First-principles data

tetragonal ZrO2, migration of the nitrogen interstitial, q = +3 by hybrid DFT (HSE06) (remark: The lowest form's or the saddle's largest moves, in the smaller cell and then in HSE06, add up to over 0.8 Å, so HSE06's value is less sure; In earlier runs, with structures that HSE06 relaxed itself, its barrier was 1.01 eV, so r2SCAN's may not suit this or the later methods; this method missed its lab check) => 3D migration barrier 1.16 eV
zinc-blende ZnS, migration of the manganese interstitial, q = +2, unpaired electrons: 5 by RPA+ on r2SCAN's orbitals (remark: this method missed its lab check) => 3D migration barrier 0.86 eV
polar orthorhombic HfO2, migration of the silicon interstitial, q = +4 by RPA+ on HSE06's orbitals (remark: this method missed its lab check) => migration barrier along [0 0 1] 1.80 eV
SiC, O migration by the vacancy mechanism, 4H, on C's site, paired with a vacancy of C, charge 0 by hybrid DFT (HSE06) (remark: this method missed its lab check) => energy barrier for diffusion within the (0 0 1) plane 3.23 eV